Simulation summary

Compound	Case	Functional	Remark	Result
amorphous phase of In-Ga-Zn-O with 2:2:1 cation stoichiometry	In atom (bonded to 5 O at 2.05 to 2.32 Å), defect-free, melt-quenched sample 4	r2SCAN with semicore states	such values missed their lab check, which had only other elements; a learned potential made the glass	¹¹⁵In NQCC (C_Q) -308 MHz
amorphous InGaZnO4	In atom (bonded to 6 O; 3.88 Å from the defect) at an O vacancy (charge +2; the missing O was bonded to 2 Ga and 1 Zn; nearest metals Zn at 1.9 Å, Ga at 2.1 Å, Ga at 2.7 Å, In at 3.6 Å and Ga at 3.8 Å)	DFT-r2SCAN	such values missed their lab check, which had only other elements; a learned potential made the glass; includes a lasting rearrangement of the glass	¹¹⁵In NQCC (C_Q) 229 MHz; EFG asymmetry parameter η 0.10
amorphous phase of In-Ga-Zn-O with 3:1:2 cation stoichiometry	In atom (neighbours O at 2.04, 2.05, 2.10, 2.21 and 2.30 Å; nearest metal In at 3.06 Å; 2.0 Å from the defect) at an O vacancy (charge +2; the missing O was bonded to 4 In; nearest metals In at 2.0 Å, In at 2.3 Å, In at 2.4 Å, In at 2.4 Å and Ga at 3.3 Å)	HSE06 on r2SCAN geometries	such values missed their lab check, which had only other elements; a learned potential made the glass; includes a lasting rearrangement of the glass	¹¹⁵In NQCC (C_Q) -216 MHz; EFG asymmetry parameter η 0.15
amorphous phase of In-Ga-Zn-O with 5:1:3 cation stoichiometry	In atom (bonded to 6 O; 2.58 Å from the defect) at an O vacancy (charge +2; the missing O was bonded to 1 In, 1 Ga and 2 Zn; nearest metals Zn at 2.0 Å, Zn at 2.3 Å, In at 2.6 Å, Ga at 2.9 Å and Ga at 3.2 Å)	DFT-r2SCAN	such values missed their lab check, which had only other elements; a learned potential made the glass; includes a lasting rearrangement of the glass	¹¹⁵In NQCC (C_Q) 206 MHz; EFG asymmetry parameter η 0.42
a-In-Zn-O (cation ratio In:Zn = 5:1)	In atom (bonded to 5 O; 2.97 Å from the defect) at an O vacancy holding two H (charge 0; as two H on metals; the missing O was bonded to 4 In and 1 Zn; nearest metals Zn at 1.7 Å, In at 2.4 Å, In at 2.6 Å, In at 2.7 Å and In at 2.7 Å)	DFT-r2SCAN	such values missed their lab check, which had only other elements; a learned potential made the glass	¹¹⁵In NQCC (C_Q) -275 MHz; EFG asymmetry parameter η 0.59
glassy In2O3	In atom (bonded to 5 O; to 6 O without the defect; 2.10 Å from the defect) at an O vacancy (charge +2; the missing O was bonded to 4 In; nearest metals In at 2.1 Å, In at 2.2 Å, In at 2.9 Å, In at 3.0 Å and In at 3.9 Å)	HSE06 on r2SCAN geometries	such values missed their lab check, which had only other elements; a learned potential made the glass	¹¹⁵In NQCC (C_Q) 236 MHz
amorphous phase of In-Ga-Zn-O with 1:1:4 cation stoichiometry	In atom (bonded to 6 O at 2.11 to 2.27 Å), defect-free, melt-quenched sample 4	LAK on r2SCAN geometries	such values missed their lab check, which had only other elements; a learned potential made the glass	¹¹⁵In NQCC (C_Q) 113 MHz
amorphous phase of In-Ga-Zn-O with 1:3:6 cation stoichiometry	In atom (bonded to 5 O; 3.98 Å from the defect) at an O vacancy (charge 0; the missing O was bonded to 4 Zn; nearest metals Zn at 1.6 Å, Zn at 1.7 Å, Zn at 1.8 Å, Zn at 1.9 Å and Zn at 2.7 Å)	DFT-r2SCAN	such values missed their lab check, which had only other elements; a learned potential made the glass; the sign means little, as η is near 1	¹¹⁵In NQCC (C_Q) -256 MHz; EFG asymmetry parameter η 0.99